{"compound": "Cs4Ag2CuAuTe4", "space_group": "Imm2", "method": "HSE12s", "computed band gap [eV]": 1.0}